crystal, system, theory, remark, "E(+1/0) − E_V, with E_V of amorphous In2O3 [eV]"
O vacancy with added N near the amorphous HfO2/amorphous In2O3 interface, 1.3 angstroms inside the In2O3 (amorphous) from interface 1, HISS, one site in one model; one charge is only metastable; the glass itself may hold the carrier; includes a wider rearrangement of the stack; the same calculation in HSE06 missed its lab check, 3.20